Computed values

[ωB97X-D3(BJ)] gas-phase protolysis Ir(acac)(CO)2 + CH3OH → Ir(CH3O)(CO)2 + Hacac, Hacac: acetylacetone (enol), acac: acetylacetonate: reacting Ir-O bond length in reactant 1 = 2.04 angstrom, MBO of the reacting Ir–O bond in reactant 1 = 0.94, Hirshfeld charge of Ir in the first reactant = 0.09 e, separation between the H and O atoms of the second reactant's reacting bond = 0.96 angstrom, MBO(H–O) for the reacting bond in the second reactant = 0.98
[RPBE//rev-vdW-DF2] cleavage of cyclo[CH(SiH2)CHCHCHCH]* to C5H5* and SiH2* over Si-terminated RhSi(011) (MnP-type cell with b < a < c): forward barrier E_a,fwd, referenced to the adsorbed reactant = 0.66 eV
[LAK + Boltzmann transport with a constant mean free path] SrHg2 (P6/mmm), r2SCAN structure (remark: the same calculation in r2SCAN missed its lab check; the lattice has imaginary phonons at 295 K in one or more functionals; a component's sign depends on the scattering that is assumed): low-field Hall coefficient R_0 for H ∥ a at T = 295 K = -0.369 ×10⁻¹⁰ m³/C, ordinary weak-field Hall coefficient at 295 K with the field along the c axis (negative for electron-like carriers) = 7.47 ×10⁻¹⁰ m³/C, low-field ordinary Hall constant at 295 K, averaged over field directions (positive if hole-like) = 2.24 ×10⁻¹⁰ m³/C
[DFT-LDA] Hf0.5Zr0.5O2 (Pca2₁) doped with Ce at 6.25% of the cation sublattice, one Hf15Zr15Ce2O64 quasi-random supercell as a single-domain (111) film, equibiaxial strain of -3%, Voigt axes set with 1 on the long axis and 3 on the polarization vector counted from the fluorite structure (remark: not checked against measurements): second-order elastic constant C44 = 87 GPa, second-order elastic constant C55 = 98 GPa, second-order elastic constant C66 = 137 GPa